Simulation summary

Crystal & Symmetry & Case & Method & Remark & Result \\
\hline
tetragonal Ba$_3$Ga$_2$O$_6$ & I4/mmm & holes & HSE06 + spin-orbit coupling & - & Seebeck coefficient S at room temperature and doping concentration 1e+18 cm⁻³ 597 uV/K; Seebeck coefficient S at room temperature and doping concentration 1e+19 cm⁻³ 400 uV/K; Seebeck coefficient S at room temperature and doping concentration 1e+20 cm⁻³ 214 uV/K; Seebeck coefficient S at room temperature and doping concentration 1e+21 cm⁻³ 89 uV/K \\
triclinic InSnSe$_3$ & P-1 & electrons & r2SCAN + spin-orbit coupling & The undoped crystal's own electrons and holes change the coefficient by 10 μV/K or more up to 10²¹ per cm³ at 300 K, up to 10²¹ at 600 K and up to 10²¹ at 900 K, and the second set's often at heavier doping and lower temperature too. Those values, of which some even have their sign reversed, hang on the overlap, and on giving electrons and holes the same relaxation time. r2SCAN can close a real gap. HSE06 gives these bands no gap & Seebeck coefficient S at T = 600 K and doping concentration 1e+18 cm⁻³ 1 uV/K; Seebeck coefficient S at T = 600 K and doping concentration 1e+19 cm⁻³ 1 uV/K; Seebeck coefficient S at T = 600 K and doping concentration 1e+20 cm⁻³ 2 uV/K; Seebeck coefficient S at T = 600 K and doping concentration 1e+21 cm⁻³ 4 uV/K \\